Calculated properties

## tetragonal Pt2Ta5Zr (space group No. 115), on the lattice of TiTa5Pt2
PBEsol+SOC results
mean density of states in a window of roughly ±0.2 eV centred on EF: 0.695 states/eV per atom